Calculated properties

We ran HSE06 on near-interface V_O in a Hf0.5Zr0.5O2/SiO2/Si(001) heterostructure (2.1 Å into the amorphous SiO2 from interface 2, the first interface of SiO2 with Hf0.5Zr0.5O2, at a site bonded to 2 Si) (remark: one site in one model; one charge is only metastable; includes a wider rearrangement of the stack; not converged with the cell's size; this method missed its lab check; includes rebonding) and found that its configuration-coordinate difference ΔQ between the +1 and 0 charge states is 25.9 amu^½ Å. We ran r2SCAN on the (10-14) surface plane of aluminum nitride (P63mc) (wurtzite structure, 18.1 Å slab, relaxed in the 1×1 cell, cut between atomic planes 0.38 Å apart, with Al outermost on both sides, on one of the slab's two faces, for the Al atom 0.14 Å below the outermost atom) (remark: the clean faces are a reconstruction, which may need heat to form; may depend on the slab's thickness) and found that its outward displacement from the ideal bulk position is -0.31 angstrom, its in-plane shift Δr_∥ from the bulk lattice site is 0.21 angstrom, its Bader charge is 2.37 e, its minimum Al-N distance is 1.744 angstrom and its local magnetic moment is 0.00 μ_B. We ran r2SCAN on O diffusion along the Σ3 (111)[1-10] symmetric tilt grain boundary in fcc Ir (remark: this method missed its lab check) and found that its energy change on segregation from the lowest-energy site in bulk Ir (negative if energetically favourable) is -0.19 eV. We ran LAK on r2SCAN geometries on an O atom (bonded to 2 Ga and 1 Zn; to 3 Ga without the defect; 3.20 Å from the defect) at an O vacancy with one H 3.9 Å away (charge -1; as H on metal; the missing O was bonded to 1 In, 2 Ga and 1 Zn; the metals nearest to the vacant site are Zn at 1.5 Å, Ga at 1.8 Å, Ga at 2.1 Å, Zn at 2.6 Å and In at 3.6 Å) in amorphous In-Ga-Zn oxide (In:Ga:Zn = 2:3:1) (remark: such values missed their lab check; a learned potential made the glass; metals trap two of the electrons, and in HSE06 such forms are almost never as stable as charge +1; the sign means little, as η is near 1) and found that its C_Q (e²qQ/h) of ¹⁷O is 4.34 MHz. When diffusion of the interstitial B along the coincidence interface of tetragonal MoSi2(110) with Ti-terminated TiN(111) (matched at 4:9 surface cells, rotated by 0.1°, TiN strained by 0.9% and 0.6%) is calculated with RPBE (remark: the same calculation in r2SCAN missed its lab check; an idealized interface), the ΔE_m ([-111]) is 2.30 eV, the in-plane diffusion barrier ⊥ [-111] is 2.30 eV, the minimum migration barrier over directions, relative to the bulk value is 0.51 eV and the migration barrier in the easiest direction minus the bulk's, plus the segregation energy is -0.97 eV. We ran r2SCAN ΔSCF on r2SCAN+rVV10 geometries on a surface Al atom (bonded to 5 O, and to O of the adsorbate; 0.3 Å below the adsorbate-free surface's top heavy atom; one of 2 alike) beside intact adsorbed acetylacetone (enol) on bare α-Al2O3 (1-102) substrate (coverage 0.82 per nm²) (remark: its calibration, in a metal, may not carry over; at best metastable, as a reacted form is lower) and found that its Al 2p3/2 binding energy (referenced to the vacuum level of the adsorbate-free surface, calibrated to one measured line) is 79.32 eV. We ran r2SCAN molecular dynamics on a lattice Al atom given an initial recoil energy in aluminum arsenide (F-43m) (bonded to 4 As, 144-atom cell at 0 K, kicked along [0.34 0.92 -1], 49° from pointing at a bonded neighbour, on a line that passes 1.0 Å from the Al atom 3.9 Å ahead) and found that its highest kinetic energy reached by any atom except the primary knock-on atom after a recoil of 6.91 eV is 1.3 eV, its highest kinetic energy reached by any atom except the primary knock-on atom after a recoil of 8.29 eV is 0.7 eV, its highest kinetic energy reached by any atom except the primary knock-on atom after a recoil of 9.09 eV is 1.0 eV and its highest kinetic energy reached by any atom except the primary knock-on atom after a recoil of 9.95 eV is 0.6 eV. We ran r2SCAN on a Ga atom (bonded to 5 O; 3.46 Å from the defect) at an O vacancy (charge 0; the missing O was bonded to 2 Ga and 1 Zn; nearest metals Ga at 1.2 Å, Ga at 1.7 Å, Zn at 2.7 Å, Ga at 3.1 Å and Zn at 3.3 Å) in amorphous gallium zinc oxide with an atomic Ga:Zn ratio of 1:1 (remark: not checked against measurements; a learned potential made the glass; with the core hole its sign may differ) and found that its Ga 1s binding energy shift in the initial-state approximation, relative to the Ga mean in the pristine film is -0.15 eV and its Ga 1s binding energy shift in the initial-state approximation, relative to the same atom without the defect is -0.23 eV.